{"formula": "Ga3AlAs4", "sg": "Pmm2", "xc": "SevenNet-l3i5 (machine-learned potential)", "formation energy [eV per atom]": -0.39}